Computed values

compound & symmetry & theory & result \\
\hline
HoK$_3$Si$_2$O$_7$ & P6$_3$/mcm & r2SCAN & ⟨q$_{Bader}$⟩(K) 0.85 e; ⟨q$_{Bader}$⟩(Ho) 2.26 e; ⟨q$_{Bader}$⟩(Si) 3.31 e; ⟨q$_{Bader}$⟩(O) -1.63 e \\
Ru$_3$Sc$_3$Ge$_2$P & P$\bar{6}$2m & r2SCAN & ⟨q$_{Bader}$⟩(Sc) 1.58 e; ⟨q$_{Bader}$⟩(Ru) -0.62 e; ⟨q$_{Bader}$⟩(Ge) -1.16 e; ⟨q$_{Bader}$⟩(P) -0.56 e \\
GaZn$_5$Sc$_6$ & Cmmm & r2SCAN & ⟨q$_{Bader}$⟩(Sc) 1.44 e; ⟨q$_{Bader}$⟩(Zn) -1.39 e; ⟨q$_{Bader}$⟩(Ga) -1.69 e \\
Zn$_{11}$LaGe & C2/m & r2SCAN & ⟨q$_{Bader}$⟩(La) 1.37 e; ⟨q$_{Bader}$⟩(Zn) -0.07 e; ⟨q$_{Bader}$⟩(Ge) -0.59 e \\
Ga$_4$AgSr$_2$Ge$_3$ & P$\bar{4}$m2 & r2SCAN & ⟨q$_{Bader}$⟩(Sr) 1.41 e; ⟨q$_{Bader}$⟩(Ag) -0.61 e; ⟨q$_{Bader}$⟩(Ga) -0.03 e; ⟨q$_{Bader}$⟩(Ge) -0.69 e \\
C$_{10}$H$_{12}$F$_6$O$_6$ & P2$_1$/c & r2SCAN+rVV10 & ⟨q$_{Bader}$⟩(C) 0.92 e; ⟨q$_{Bader}$⟩(H) 0.17 e; ⟨q$_{Bader}$⟩(O) -1.19 e; ⟨q$_{Bader}$⟩(F) -0.68 e \\
PuNpK$_2$Br$_8$ & P$\bar{1}$ & r2SCAN+U & ⟨q$_{Bader}$⟩(K) 0.86 e; ⟨q$_{Bader}$⟩(Np) 2.02 e; ⟨q$_{Bader}$⟩(Pu) 1.97 e; ⟨q$_{Bader}$⟩(Br) -0.71 e \\
C15H10N4O2 & P-1 & r2SCAN+rVV10 & ⟨q$_{Bader}$⟩(C) 0.37 e; ⟨q$_{Bader}$⟩(H) 0.12 e; ⟨q$_{Bader}$⟩(O) -1.22 e; ⟨q$_{Bader}$⟩(N) -1.07 e \\
ZnPt$_8$Rh$_2$ & C2/m & r2SCAN & ⟨q$_{Bader}$⟩(Rh) 0.24 e; ⟨q$_{Bader}$⟩(Pt) -0.16 e; ⟨q$_{Bader}$⟩(Zn) 0.80 e \\
Sn$_3$IrNb$_{12}$ & Pmmm & r2SCAN & ⟨q$_{Bader}$⟩(Nb) 0.43 e; ⟨q$_{Bader}$⟩(Ir) -2.12 e; ⟨q$_{Bader}$⟩(Sn) -1.00 e \\
IrBa & P6$_3$/mmc & r2SCAN+rVV10 & ⟨q$_{Bader}$⟩(Ba) 0.95 e; ⟨q$_{Bader}$⟩(Ir) -0.91 e \\
Sr$_3$As$_2$F & C2/c & r2SCAN+rVV10 & ⟨q$_{Bader}$⟩(Sr) 1.45 e; ⟨q$_{Bader}$⟩(As) -1.73 e; ⟨q$_{Bader}$⟩(F) -0.89 e \\
Ga$_3$TlK$_2$I$_6$ & C2/m & r2SCAN+rVV10 & ⟨q$_{Bader}$⟩(K) 0.82 e; ⟨q$_{Bader}$⟩(Tl) 0.57 e; ⟨q$_{Bader}$⟩(Ga) 0.57 e; ⟨q$_{Bader}$⟩(I) -0.65 e \\
TiP2O7 & P21/c & r2SCAN & ⟨q$_{Bader}$⟩(Ti) 2.50 e; ⟨q$_{Bader}$⟩(P) 3.91 e; ⟨q$_{Bader}$⟩(O) -1.47 e \\
SnCo$_2$La$_4$ & Cc & r2SCAN & ⟨q$_{Bader}$⟩(La) 1.02 e; ⟨q$_{Bader}$⟩(Co) -1.35 e; ⟨q$_{Bader}$⟩(Sn) -1.39 e \\
C5H5Br3GaN & P21/c & r2SCAN+rVV10 & ⟨q$_{Bader}$⟩(N) -1.41 e; ⟨q$_{Bader}$⟩(H) 0.11 e; ⟨q$_{Bader}$⟩(Ga) 1.49 e; ⟨q$_{Bader}$⟩(C) 0.20 e; ⟨q$_{Bader}$⟩(Br) -0.54 e \\
AgLaSrTe$_3$ & C2/m & r2SCAN+rVV10 & ⟨q$_{Bader}$⟩(Ag) 0.12 e; ⟨q$_{Bader}$⟩(Sr) 1.50 e; ⟨q$_{Bader}$⟩(La) 1.73 e; ⟨q$_{Bader}$⟩(Te) -1.11 e \\
CuLaCaSe$_3$ & Pnma & r2SCAN+rVV10 & ⟨q$_{Bader}$⟩(Ca) 1.52 e; ⟨q$_{Bader}$⟩(La) 1.81 e; ⟨q$_{Bader}$⟩(Cu) 0.29 e; ⟨q$_{Bader}$⟩(Se) -1.21 e \\
Pd$_6$NiMg$_5$ & Immm & r2SCAN & ⟨q$_{Bader}$⟩(Mg) 1.59 e; ⟨q$_{Bader}$⟩(Ni) 0.05 e; ⟨q$_{Bader}$⟩(Pd) -1.33 e \\
Ta$_3$Zr$_4$ & P6/mmm & r2SCAN & ⟨q$_{Bader}$⟩(Zr) 0.68 e; ⟨q$_{Bader}$⟩(Ta) -0.90 e \\
Sr2Pd15Au2 & R-3m & r2SCAN & ⟨q$_{Bader}$⟩(Sr) 1.45 e; ⟨q$_{Bader}$⟩(Pd) -0.17 e; ⟨q$_{Bader}$⟩(Au) -0.17 e \\
Cu$_2$BaLiP$_2$ & P$\bar{3}$m1 & r2SCAN & ⟨q$_{Bader}$⟩(Li) 0.86 e; ⟨q$_{Bader}$⟩(Ba) 1.25 e; ⟨q$_{Bader}$⟩(Cu) 0.09 e; ⟨q$_{Bader}$⟩(P) -1.15 e \\
Ag2CdSnS4 & Pc & r2SCAN+rVV10 & ⟨q$_{Bader}$⟩(Ag) 0.44 e; ⟨q$_{Bader}$⟩(Cd) 0.94 e; ⟨q$_{Bader}$⟩(Sn) 1.59 e; ⟨q$_{Bader}$⟩(S) -0.85 e \\
Ir$_2$CuO$_6$ & P4$_2$/mnm & r2SCAN+U & ⟨q$_{Bader}$⟩(Cu) 1.34 e; ⟨q$_{Bader}$⟩(Ir) 2.06 e; ⟨q$_{Bader}$⟩(O) -0.91 e \\